crystal  system  functional  remark  lowest-energy charge state with the Fermi level at the Al₀.₂₅Ga₀.₇₅N valence band edge [e]  favored charge state under n-type-limit conditions, EF = EC of Al₀.₂₅Ga₀.₇₅N [e]
Se replacing a dangling-bond N atom whose three back-bonds go to Ga, near the SiO₂/Al₀.₂₅Ga₀.₇₅N interface on the polar faces of Al₀.₂₅Ga₀.₇₅N  distance from interface 2 1.1 Å, within Al₀.₂₅Ga₀.₇₅N, (0001̄) N-face in contact with SiO₂  HSE06  one site in one model; shallow levels aren't counted; the defect moves or rebonds away from this site  2  0.00
•N≡Si2Ga center near the Si₃N₄ interface with polar Al₀.₂₅Ga₀.₇₅N surfaces  Al₀.₂₅Ga₀.₇₅N(0001) metal face/a-Si₃N₄ interface 1, 1.3 Å into the Si₃N₄  HSE06  one site in one model; shallow levels aren't counted; the carrier is trapped on other atoms nearby  1  -1